harmonic transition-state theory on r2SCAN+rVV10//rev-vdW-DF2 run on HCHO* → HCO* + H* on Ir(111) precovered with 7.8 CO/nm², 1.03 nm² of surface per periodic cell (remark: the same calculation in rev-vdW-DF2 missed its lab check on clean surfaces' barriers; the layer rearranges into a higher form than its reference, and a lower one may exist; any barrier to entering the layer is left out; the saddle is mainly another motion than the bond's breaking) finished: log₁₀ of the reaction probability per gas-surface collision at 300 °C, without blocking by the layer = 0.0
DFT-HSE06 run on m-hafnium(IV) oxide, complex formed by a Sr dopant on a Hf site and a F interstitial, ground-state configuration in each charge state (remark: it may have changed its form; not checked against measurements) finished: change in defect formation energy at -2% biaxial strain in the (001) plane for charge state -3, with the Fermi level at the VBM = 599 meV
DFT-PBEsol run on clean (0001) surface of ruthenium, band of the Mo-Cl stretch of Cl bonded to Mo and Ru (one mode per cell) at the reacting site before the step MoCl3* → MoCl2* + Cl* (earlier: MoCl5 dissociates at its bond to Cl, then the fragment gives Cl to the face), cell covering 1.0 square nanometres (remark: such values missed their lab check in r2SCAN+rVV10; other bonds also changed, which the equation doesn't show) finished: ω_harm = 329 cm⁻¹
HSE06 ΔSCF on r2SCAN+rVV10 geometries run on (101) face of alpha-cristobalite SiO2 carrying 4.9 hydroxyls per square nanometre as single silanols, Si atom (in C4H12NO3Si; bonded to H, O and N, and to O of the surface) of the adsorbed product of the step O-SiH2(NHtBu)* + O3 → O-SiH(NHtBu)(OOOH)* (earlier: SiH2(NHtBu)2 binds at O-H and loses NHtBu as tBuNH2), at a coverage of 0.61/nm² (remark: its lab check passed, but had no case like this; the product may have lower forms) finished: BE(Si 2p3/2) relative to E_vac of the surface prior to adsorption (single-line experimental calibration) = 107.93 eV, ΔE_B(Si 2p3/2) relative to the substrate line = -0.76 eV
r2SCAN+rVV10 run on OH-terminated α-Al2O3(0001) with 15.3 bridging OH nm⁻², band of the antisymmetric deformation of CH3 bonded to O (mixed with the umbrella of CH3 bonded to O; 4 modes per cell) at the reacting site after the step O-H* + SiPh(OMe)3 → O-SiPh(OMe)2* + MeOH, cell covering 1.4 square nanometres (remark: such values missed their lab check in r2SCAN+rVV10; the product may have lower forms) finished: position of the band's lowest-lying mode in the harmonic approximation = 1478 cm⁻¹, upper end of the band's harmonic frequency range = 1494 cm⁻¹
PBEsol ΔSCF on r2SCAN+rVV10 geometries run on clean (111) surface of platinum, surface Pt atom (bonded to 9 Pt, and to Cl of the adsorbate; level with the adsorbate-free surface's top heavy atom) beside reacted SiHCl3 (split into Cl3Si (on Pt) and H (on Pt)), at a coverage of 0.94/nm² (remark: its lab check passed, but had no case like this; other products may be lower) finished: Pt 4f7/2 core-level binding energy relative to E_F (calibrated against one experimental peak) = 70.85 eV, ΔE_B(Pt 4f7/2) relative to the substrate line = -0.21 eV
DFT-r2SCAN run on B diffusion along the Σ5 (210)[001] symmetric tilt grain boundary in fcc Rh (remark: this method missed its lab check) finished: E_seg relative to the most stable bulk Rh site (negative = bound) = -1.20 eV